DFT results

According to PBEsol, Y solute substituting for Rh at the 60° dislocation with Burgers vector 1/2⟨110⟩ in Rh (space group Fm-3m) (Burgers vector b = 1/2⟨110⟩, ξ = ⟨110⟩, glide on (111), linear defect density of 1 per 8.0 Å) has a distance from Y to its nearest atom (at the core) of 2.69 Å, a Löwdin charge of Y (at the core) of -0.10 e, a distance of its best site from the core's centre of 3.0 Å and an excess Voronoi volume of its best site in the clean core of 7.3 %.
At the r²SCAN level, an extra Y atom in organosilicate glass (SiCOH) with two methyl groups to three Si (charge +1, mean over cells' lowest sites) (remark: this method missed its lab check; the glass is a bond-switching model) shows a distance from Y to its nearest atom of 2.03 Å.
According to PBEsol, Y on Ru's site at the prismatic ⟨a⟩ edge dislocation in Ru (space group P63/mmc) (Burgers vector 1/3⟨11-20⟩, line along [0001], glide plane (1-100), one defect per 8.5 Å of line) has a distance from Y to its nearest atom (at the core) of 2.74 Å, a Löwdin charge of Y (at the core) of -0.08 e, a distance of its best site from the core's centre of 1.6 Å and an excess Voronoi volume of its best site in the clean core of 21.2 %.
At the r²SCAN level, interstitial Y in amorphous Si₃N₄ (charge state 0, averaged over the lowest-energy site in each cell) (remark: this method missed its lab check; a learned potential made the glass; the guest binds to a flaw of the glass in some cells; an electronic state is unsure; charge or spin leaves the guest in some cells) shows a distance from Y to its nearest atom of 2.21 Å.
At the PBEsol level, Y solute substituting for Al at the 60° dislocation with Burgers vector 1/2⟨110⟩ in Al (space group Fm-3m) (Burgers vector b = 1/2⟨110⟩, ξ = ⟨110⟩, glide on (111), linear defect density of 1 per 8.5 Å) shows a distance from Y to its nearest atom (in the bulk) of 2.91 Å and a Löwdin charge of Y (in the bulk) of -0.08 e.